Computed values

1. 2H-CuAlO$_2$, point defect V$_{O}^{0}$, 32-atom supercell, referenced to the pure elements: AM05 (remark: doubtful: it includes the strain energy of another functional's geometry) E$_f$ 5.7 eV